Relaxed structures from a DFT study of Be on Si's site at the 90° Shockley partial in Si (Fd-3m)

They can include metastable forms and reference structures, such as a clean host or a free molecule. Learned potentials proposed many of the starting structures, and made any amorphous part.

The defect in the dipole's cell (BeSi575), relaxed in r2SCAN:
576
Lattice="18.8433 -18.9121 -0.0004 21.0148 18.9121 -0.0003 0 0 15.3992" pbc="T T T"
Si 16.438 -12.997 0.042
Si 23.077 -12.993 0.043
Si 18.657 -12.208 0.036
Si 25.251 -12.162 0.037
Si 11.928 -9.841 0.03
Si 9.705 -5.78 0.046
Si 32.942 6.672 0.048
Si 26.255 9.063 0.001
Si 28.493 9.868 0.033
Si 15.156 12.168 0.024
Si 21.747 12.213 0.034
Si 17.325 13.005 0.03
Si 23.963 13.001 0.044
Si 20.996 -16.152 0.096
Si 16.525 -15.36 0.079
Si 7.473 -6.647 0.05
Si 9.695 -3.365 0.066
Si 31.784 -2.882 0.122
Si 5.058 -2.745 0.104
Si 37.836 -0.403 0.126
Si 35.317 2.751 0.084
Si 8.646 2.895 0.127
Si 30.703 3.417 0.083
Si 4.331 3.567 0.098
Si 30.707 5.825 0.055
Si 17.208 15.36 0.077
Si 23.86 15.36 0.085
Si 19.388 16.163 0.078
Si 2.461 0.403 0.182
Si 35.514 0.38 0.151
Si 4.723 -0.391 0.256
Si 9.09 0.617 0.532
Si 31.263 -0.623 0.592
Si 11.363 0.627 1.422
Si 29.027 -0.637 1.505
Si 15.757 -0.395 1.691
Si 24.687 0.41 1.722
Si 26.424 -3.603 1.823
Si 13.154 -3.47 1.823
Si 19.911 -3.541 1.83
Si 28.632 -2.923 1.809
Si 15.457 -2.74 1.819
Si 22.149 -2.735 1.823
Si 22.427 -0.386 1.766
Si 18.023 0.393 1.754
Si 18.294 2.742 1.815
Si 24.973 2.757 1.834
Si 11.776 2.908 1.783
Si 20.53 3.549 1.829
Si 27.266 3.497 1.848
Si 13.993 3.592 1.803
Si 14.054 5.93 1.843
Si 15.293 -9.835 1.927
Si 21.942 -9.85 1.918
Si 28.52 -9.802 1.868
Si 17.526 -9.053 1.916
Si 24.138 -9.045 1.909
Si 30.741 -6.799 1.871
Si 17.563 -6.69 1.875
Si 24.161 -6.702 1.871
Si 19.798 -5.9 1.868
Si 26.366 -5.938 1.852
Si 13.088 -5.85 1.878
Si 20.634 5.908 1.866
Si 27.335 5.876 1.891
Si 16.26 6.699 1.864
Si 22.866 6.701 1.878
Si 9.684 6.794 1.861
Si 16.279 9.044 1.901
Si 22.897 9.064 1.915
Si 11.905 9.798 1.87
Si 18.474 9.854 1.911
Si 25.128 9.851 1.929
Si 18.431 12.21 1.949
Si 17.671 -16.145 2.008
Si 19.873 -15.355 2.01
Si 13.085 -13.01 1.977
Si 19.774 -12.998 1.966
Si 15.312 -12.207 1.963
Si 21.974 -12.204 1.961
Si 10.813 -9.017 1.958
Si 10.828 -6.613 1.959
Si 32.916 -5.985 1.962
Si 6.314 -5.88 1.98
Si 32.857 -3.652 2.033
Si 6.239 -3.509 2.016
Si 34.98 -2.757 2.027
Si 8.463 -2.645 2.027
Si 31.946 2.674 2.03
Si 5.432 2.769 2.033
Si 34.168 3.529 2.01
Si 7.563 3.658 2.039
Si 7.505 5.989 1.968
Si 29.59 6.648 1.969
Si 29.606 9.049 1.962
Si 25.103 12.222 1.964
Si 20.628 13.006 1.96
Si 20.514 15.364 2
Si 22.713 16.154 2.011
Si 1.359 -0.402 2.079
Si 38.94 0.4 2.057
Si 34.586 -0.412 2.178
Si 5.798 0.423 2.201
Si 8.08 -0.309 2.389
Si 32.319 0.338 2.403
Si 12.382 -0.303 3.419
Si 28.038 0.316 3.478
Si 25.753 -0.398 3.625
Si 14.682 0.404 3.594
Si 25.427 -2.743 3.738
Si 12.029 -2.643 3.74
Si 19.097 -0.399 3.691
Si 21.353 0.409 3.699
Si 15.003 2.747 3.72
Si 17.228 3.534 3.745
Si 10.772 3.755 3.734
Si 18.637 -9.841 3.846
Si 25.224 -9.829 3.839
Si 27.421 -9.055 3.795
Si 14.169 -9.043 3.848
Si 20.853 -9.049 3.838
Si 14.201 -6.662 3.807
Si 20.887 -6.691 3.799
Si 27.426 -6.735 3.78
Si 29.645 -6.059 3.782
Si 16.457 -5.899 3.795
Si 23.101 -5.889 3.792
Si 29.65 -3.755 3.753
Si 16.56 -3.537 3.751
Si 23.207 -3.532 3.755
Si 18.824 -2.75 3.751
Si 28.397 2.662 3.758
Si 21.614 2.761 3.755
Si 23.873 3.552 3.764
Si 17.328 5.891 3.783
Si 23.971 5.915 3.802
Si 10.778 6.06 3.774
Si 12.999 6.733 3.774
Si 19.541 6.697 3.796
Si 26.223 6.686 3.819
Si 13.003 9.052 3.796
Si 19.57 9.056 3.832
Si 15.199 9.83 3.832
Si 21.784 9.851 3.844
Si 20.994 -16.152 3.941
Si 16.547 -15.346 3.932
Si 16.451 -12.986 3.893
Si 23.076 -12.994 3.892
Si 18.667 -12.201 3.887
Si 25.251 -12.163 3.886
Si 11.929 -9.841 3.881
Si 7.472 -6.644 3.901
Si 9.705 -5.78 3.896
Si 9.695 -3.365 3.916
Si 5.057 -2.744 3.95
Si 35.35 2.764 3.945
Si 30.725 3.39 3.925
Si 4.33 3.566 3.946
Si 30.715 5.807 3.9
Si 32.946 6.672 3.898
Si 26.253 9.066 3.853
Si 28.491 9.871 3.885
Si 15.169 12.164 3.879
Si 21.748 12.213 3.88
Si 17.34 13 3.885
Si 23.962 13.002 3.892
Si 17.241 15.353 3.937
Si 23.86 15.362 3.931
Si 19.414 16.163 3.94
Si 31.776 -2.887 3.97
Si 37.929 -0.392 4.02
Si 2.453 0.401 4.012
Si 8.644 2.896 3.977
Si 4.717 -0.39 4.092
Si 35.675 0.408 4.068
Si 31.333 -0.61 4.391
Si 9.086 0.617 4.382
Si 29.077 -0.62 5.315
Si 11.36 0.626 5.272
Si 15.762 -0.395 5.547
Si 22.432 -0.385 5.621
Si 18.031 0.393 5.616
Si 24.692 0.408 5.575
Si 11.775 2.908 5.633
Si 28.52 -9.802 5.717
Si 30.74 -6.792 5.716
Si 17.564 -6.688 5.726
Si 24.168 -6.695 5.72
Si 19.798 -5.899 5.72
Si 26.373 -5.927 5.7
Si 13.089 -5.848 5.728
Si 26.44 -3.589 5.667
Si 13.155 -3.469 5.674
Si 19.909 -3.54 5.682
Si 28.654 -2.903 5.654
Si 15.46 -2.739 5.671
Si 22.145 -2.734 5.677
Si 18.294 2.743 5.669
Si 24.981 2.754 5.681
Si 20.53 3.548 5.686
Si 27.279 3.49 5.69
Si 13.992 3.591 5.653
Si 14.054 5.929 5.694
Si 20.633 5.908 5.719
Si 27.34 5.871 5.737
Si 16.261 6.695 5.712
Si 22.865 6.701 5.733
Si 9.683 6.794 5.71
Si 16.284 9.038 5.75
Si 11.904 9.803 5.717
Si 13.09 -13.008 5.827
Si 19.783 -12.991 5.817
Si 15.317 -12.204 5.813
Si 21.981 -12.198 5.811
Si 15.295 -9.833 5.777
Si 21.947 -9.844 5.768
Si 17.528 -9.051 5.767
Si 10.815 -9.015 5.807
Si 24.143 -9.039 5.759
Si 10.829 -6.611 5.809
Si 32.919 -5.987 5.809
Si 6.311 -5.877 5.829
Si 7.503 5.989 5.818
Si 29.596 6.642 5.812
Si 29.609 9.046 5.809
Si 22.896 9.066 5.768
Si 18.478 9.85 5.762
Si 25.126 9.853 5.782
Si 18.441 12.204 5.802
Si 25.1 12.225 5.815
Si 20.637 13.002 5.812
Si 17.69 -16.137 5.863
Si 19.887 -15.346 5.862
Si 32.862 -3.655 5.877
Si 6.235 -3.506 5.866
Si 34.988 -2.758 5.869
Si 8.46 -2.644 5.876
Si 1.409 -0.398 5.942
Si 39.025 0.416 5.928
Si 31.961 2.66 5.879
Si 5.428 2.769 5.883
Si 34.178 3.532 5.86
Si 7.56 3.657 5.888
Si 20.532 15.357 5.855
Si 22.727 16.154 5.866
Si 34.624 -0.408 6.02
Si 5.783 0.421 6.05
Si 8.071 -0.309 6.237
Si 32.349 0.321 6.24
Si 12.379 -0.303 7.268
Si 28.085 0.319 7.316
Si 14.676 0.404 7.442
Si 25.792 -0.395 7.467
Si 27.423 -9.051 7.644
Si 20.892 -6.687 7.649
Si 27.432 -6.731 7.627
Si 29.65 -6.051 7.629
Si 16.46 -5.897 7.647
Si 23.106 -5.885 7.641
Si 29.667 -3.744 7.599
Si 16.565 -3.535 7.604
Si 23.216 -3.527 7.603
Si 18.83 -2.749 7.607
Si 25.438 -2.737 7.584
Si 12.027 -2.643 7.589
Si 19.117 -0.399 7.551
Si 21.385 0.405 7.567
Si 15.001 2.747 7.57
Si 28.414 2.666 7.603
Si 21.624 2.759 7.608
Si 17.225 3.537 7.596
Si 23.885 3.545 7.616
Si 10.77 3.755 7.583
Si 17.326 5.893 7.635
Si 10.777 6.06 7.623
Si 12.997 6.736 7.623
Si 19.54 6.698 7.647
Si 13.001 9.057 7.644
Si 16.457 -12.981 7.743
Si 23.078 -12.992 7.744
Si 18.671 -12.197 7.737
Si 25.252 -12.16 7.737
Si 11.932 -9.838 7.73
Si 18.641 -9.837 7.696
Si 25.226 -9.826 7.689
Si 14.172 -9.04 7.698
Si 20.856 -9.046 7.688
Si 14.203 -6.66 7.658
Si 7.471 -6.643 7.748
Si 9.704 -5.779 7.745
Si 30.721 5.81 7.745
Si 23.976 5.91 7.653
Si 26.229 6.679 7.667
Si 32.952 6.676 7.747
Si 19.57 9.057 7.685
Si 26.255 9.062 7.702
Si 15.201 9.822 7.678
Si 21.784 9.852 7.697
Si 28.491 9.871 7.73
Si 15.174 12.152 7.721
Si 21.749 12.213 7.736
Si 17.342 12.996 7.731
Si 23.963 13.003 7.746
Si 20.996 -16.15 7.798
Si 16.554 -15.341 7.782
Si 9.694 -3.364 7.765
Si 31.8 -2.892 7.819
Si 5.058 -2.743 7.806
Si 35.362 2.768 7.791
Si 8.642 2.896 7.826
Si 30.74 3.396 7.768
Si 4.331 3.567 7.799
Si 17.244 15.349 7.781
Si 23.861 15.362 7.788
Si 19.417 16.161 7.784
Si 37.964 -0.391 7.853
Si 2.461 0.403 7.888
Si 35.729 0.415 7.892
Si 4.722 -0.389 7.958
Si 31.401 -0.609 8.25
Si 9.082 0.618 8.23
Si 29.149 -0.622 9.148
Si 11.357 0.626 9.12
Si 15.756 -0.395 9.392
Si 26.378 -5.924 9.548
Si 26.453 -3.585 9.51
Si 13.153 -3.469 9.523
Si 19.923 -3.536 9.535
Si 28.665 -2.895 9.502
Si 15.457 -2.739 9.52
Si 22.167 -2.732 9.532
Si 22.49 -0.387 9.489
Si 18.022 0.394 9.459
Si 24.785 0.396 9.455
Si 18.294 2.744 9.518
Si 25 2.75 9.536
Si 11.773 2.907 9.482
Si 20.531 3.55 9.533
Si 27.294 3.482 9.54
Si 13.99 3.592 9.502
Si 14.052 5.93 9.542
Si 15.3 -9.828 9.627
Si 21.947 -9.844 9.618
Si 28.519 -9.8 9.567
Si 17.532 -9.047 9.617
Si 24.144 -9.038 9.609
Si 30.739 -6.787 9.566
Si 17.57 -6.685 9.577
Si 24.173 -6.693 9.569
Si 32.926 -6.003 9.648
Si 19.805 -5.895 9.571
Si 13.088 -5.848 9.578
Si 20.634 5.909 9.568
Si 27.347 5.867 9.588
Si 16.258 6.7 9.564
Si 22.866 6.701 9.58
Si 9.683 6.796 9.56
Si 16.279 9.043 9.604
Si 22.897 9.065 9.617
Si 11.901 9.808 9.567
Si 18.475 9.851 9.614
Si 25.128 9.852 9.63
Si 17.68 -16.143 9.719
Si 19.879 -15.35 9.716
Si 13.098 -13.001 9.674
Si 19.779 -12.994 9.669
Si 15.322 -12.197 9.662
Si 21.978 -12.199 9.663
Si 10.815 -9.014 9.655
Si 10.828 -6.61 9.658
Si 6.314 -5.879 9.68
Si 32.864 -3.685 9.725
Si 6.238 -3.508 9.718
Si 34.98 -2.759 9.701
Si 8.462 -2.645 9.727
Si 31.982 2.662 9.71
Si 5.431 2.77 9.735
Si 34.182 3.541 9.703
Si 7.562 3.659 9.739
Si 7.504 5.99 9.668
Si 29.597 6.651 9.652
Si 29.608 9.052 9.654
Si 18.435 12.206 9.654
Si 25.102 12.223 9.665
Si 20.631 13.004 9.665
Si 20.521 15.361 9.709
Si 22.719 16.154 9.721
Si 1.385 -0.399 9.81
Si 34.659 -0.4 9.806
Si 38.983 0.406 9.803
Si 5.794 0.423 9.907
Si 8.077 -0.309 10.091
Si 32.427 0.343 10.095
Si 12.378 -0.303 11.117
Si 28.305 0.306 11.218
Si 14.675 0.405 11.291
Si 29.68 -3.732 11.447
Si 25.475 -2.742 11.444
Si 12.027 -2.643 11.439
Si 19.106 -0.399 11.388
Si 25.916 -0.415 11.36
Si 21.369 0.408 11.394
Si 15.001 2.748 11.418
Si 17.224 3.537 11.444
Si 10.771 3.755 11.434
Si 18.639 -9.841 11.547
Si 25.226 -9.825 11.539
Si 14.172 -9.039 11.547
Si 20.856 -9.047 11.539
Si 27.422 -9.049 11.494
Si 14.203 -6.66 11.507
Si 20.897 -6.687 11.5
Si 27.431 -6.728 11.477
Si 29.644 -6.04 11.479
Si 16.459 -5.898 11.495
Si 23.116 -5.883 11.493
Si 16.563 -3.535 11.451
Si 23.238 -3.525 11.459
Si 18.827 -2.749 11.451
Si 28.446 2.677 11.455
Si 21.623 2.76 11.453
Si 23.885 3.548 11.459
Si 17.325 5.894 11.485
Si 23.976 5.912 11.5
Si 10.777 6.06 11.473
Si 12.997 6.735 11.471
Si 19.539 6.699 11.497
Si 26.229 6.681 11.513
Si 12.999 9.054 11.492
Si 19.569 9.058 11.535
Si 15.196 9.83 11.535
Si 21.783 9.852 11.546
Si 20.996 -16.151 11.648
Si 16.533 -15.353 11.636
Si 16.446 -12.991 11.594
Si 23.078 -12.992 11.594
Si 18.663 -12.203 11.589
Si 25.252 -12.16 11.587
Si 11.933 -9.834 11.579
Si 7.473 -6.646 11.6
Si 9.705 -5.78 11.595
Si 9.695 -3.365 11.616
Si 31.782 -2.823 11.598
Si 35.332 2.751 11.645
Si 30.743 3.433 11.585
Si 4.331 3.567 11.65
Si 30.722 5.834 11.585
Si 32.951 6.683 11.591
Si 26.256 9.063 11.551
Si 28.493 9.869 11.581
Si 15.16 12.163 11.582
Si 21.748 12.212 11.584
Si 17.33 13 11.583
Si 23.963 13.001 11.595
Si 17.221 15.353 11.623
Si 23.86 15.361 11.637
Si 19.399 16.16 11.642
Si 5.058 -2.745 11.655
Si 37.897 -0.4 11.738
Si 2.461 0.403 11.738
Si 8.644 2.895 11.677
Be 31.535 -0.672 11.839
Si 4.723 -0.391 11.807
Si 35.616 0.388 11.774
Si 9.086 0.618 12.082
Si 11.36 0.627 12.971
Si 29.299 -0.569 13.191
Si 15.756 -0.395 13.24
Si 22.454 -0.387 13.307
Si 18.023 0.394 13.304
Si 24.733 0.4 13.252
Si 11.775 2.908 13.332
Si 28.516 -9.804 13.416
Si 30.729 -6.799 13.41
Si 17.562 -6.693 13.425
Si 24.186 -6.681 13.422
Si 19.798 -5.901 13.418
Si 26.398 -5.906 13.404
Si 13.088 -5.848 13.427
Si 26.496 -3.558 13.379
Si 13.154 -3.469 13.372
Si 19.914 -3.541 13.378
Si 28.734 -2.869 13.376
Si 15.457 -2.739 13.368
Si 22.155 -2.735 13.371
Si 18.293 2.744 13.365
Si 24.994 2.75 13.375
Si 20.53 3.55 13.379
Si 27.292 3.486 13.383
Si 13.992 3.592 13.351
Si 14.053 5.931 13.392
Si 20.634 5.909 13.417
Si 27.344 5.869 13.433
Si 16.259 6.699 13.414
Si 22.866 6.702 13.428
Si 9.682 6.793 13.41
Si 11.899 9.799 13.415
Si 13.063 -13.03 13.523
Si 19.78 -12.992 13.518
Si 15.298 -12.221 13.512
Si 21.98 -12.196 13.512
Si 15.286 -9.845 13.476
Si 21.952 -9.84 13.468
Si 17.521 -9.059 13.466
Si 10.815 -9.015 13.506
Si 24.15 -9.03 13.459
Si 10.828 -6.611 13.508
Si 32.898 -5.979 13.507
Si 6.314 -5.88 13.53
Si 32.804 -3.647 13.537
Si 34.94 -2.772 13.549
Si 7.503 5.988 13.517
Si 29.598 6.646 13.507
Si 16.279 9.043 13.454
Si 29.609 9.048 13.508
Si 22.897 9.066 13.466
Si 18.473 9.854 13.463
Si 25.128 9.851 13.479
Si 18.431 12.21 13.503
Si 25.102 12.222 13.514
Si 20.63 13.002 13.514
Si 17.678 -16.142 13.565
Si 19.878 -15.349 13.564
Si 6.239 -3.509 13.567
Si 8.462 -2.645 13.577
Si 34.38 -0.465 13.625
Si 38.98 0.409 13.643
Si 31.871 2.679 13.569
Si 5.431 2.768 13.584
Si 34.133 3.496 13.555
Si 7.562 3.657 13.589
Si 20.518 15.357 13.556
Si 22.716 16.152 13.568
Si 1.383 -0.402 13.654
Si 5.794 0.421 13.756
Si 8.078 -0.309 13.941
Si 31.864 0.313 13.875
Si 12.38 -0.303 14.966
Si 28.049 0.331 15.048
Si 14.677 0.405 15.14
Si 19.104 -0.4 15.234
Si 25.759 -0.401 15.177
Si 21.365 0.408 15.237
Si 27.422 -9.055 15.345
Si 20.888 -6.693 15.347
Si 27.43 -6.735 15.332
Si 29.651 -6.071 15.336
Si 16.457 -5.9 15.344
Si 23.104 -5.889 15.339
Si 29.668 -3.769 15.323
Si 16.562 -3.537 15.299
Si 23.214 -3.533 15.3
Si 18.826 -2.75 15.299
Si 25.439 -2.744 15.285
Si 12.028 -2.643 15.289
Si 15.002 2.748 15.268
Si 28.389 2.677 15.321
Si 21.62 2.76 15.299
Si 17.225 3.536 15.294
Si 23.882 3.548 15.304
Si 10.772 3.755 15.284
Si 17.326 5.893 15.334
Si 23.975 5.912 15.347
Si 10.778 6.06 15.322
Si 12.998 6.735 15.322
Si 19.54 6.699 15.345
Si 12.999 9.054 15.342
Si 18.634 -9.846 15.395
Si 25.225 -9.828 15.389
Si 20.85 -9.052 15.387
Si 14.168 -9.044 15.397
Si 14.201 -6.663 15.356
Si 26.228 6.681 15.362
Si 19.569 9.058 15.382
Si 15.194 9.833 15.381
Si 21.783 9.852 15.395
